When La2VO5 [P21/c] is calculated with r²SCAN+U, the net magnetic moment is 0.00 μB/atom.

When a (101)-oriented surface of Ir$_{5}$NiCo$_{4}$ [P2/c] is calculated with DFT-r2SCAN, the work function is 5.16 eV.

When B$_{3}$PS$_{2}$ [R3m] is calculated with r²SCAN+rVV10, the formation energy is -0.44 eV/atom.

We ran r²SCAN+rVV10 on Ga$_{4}$As$_{2}$O$_{9}$ [P321] and found that its formation energy is -1.82 eV/atom.

When MnSi$_{2}$Bi [P4/nmm] is calculated with r²SCAN+rVV10, the formation energy is -0.03 eV/atom.

When SrInRuO5 [Fddd] is calculated with DFT-r2SCAN, the density is 6.12 g/cm³, the energy above competing phases is 44 meV/atom and the cohesive energy is 4.98 eV/atom.

When InTi4N5 [R-3m] is calculated with DFT-r2SCAN, the formation energy is -1.55 eV/atom.

We ran DFT-r2SCAN on TiAl$_{2}$MgO$_{6}$ [P2$_{1}$] and found that its formation energy is -3.25 eV/atom.

When Bi$_{3}$Ni$_{3}$Ti$_{2}$ [P4/mmm] is calculated with r²SCAN+rVV10, the density is 9.41 g/cm³, the energy above competing phases is 177 meV/atom, the cohesive energy is 4.16 eV/atom and the states at Fermi level is 0.67 per eV per atom.

When Nb$_{2}$MgSi [C2/m] is calculated with DFT-r2SCAN, the net magnetic moment is 0.00 μB/atom.

We ran DFT-r2SCAN on Mg$_{3}$O$_{2}$ [I4/mmm] and found that its net magnetic moment is 0.00 μB/atom.

We ran r²SCAN+rVV10 on ZnSnWSe5 [P-1] and found that its volume is 23.8 Å³/atom.

When SnCu$_{3}$BiS$_{4}$ [P3] is calculated with r²SCAN+rVV10, the density is 5.68 g/cm³, the energy above competing phases is 43 meV/atom, the cohesive energy is 3.76 eV/atom and the states at Fermi level is 0.47 per eV per atom.

We ran r²SCAN+rVV10 on SnO [Pmn21] and found that its formation energy is -1.33 eV/atom. Measurements on SnO (tetragonal, P4/nmm) find a formation enthalpy of -286 kJ/mol, or -1.48 eV/atom.

We ran r²SCAN+rVV10 on Al3SbO6 [P-31m] and found that its net magnetic moment is 0.00 μB/atom.

We ran DFT-r2SCAN on CsKCoH3 [C2/m] and found that its density is 2.29 g/cm³, its energy above competing phases is 153 meV/atom and its cohesive energy is 2.31 eV/atom.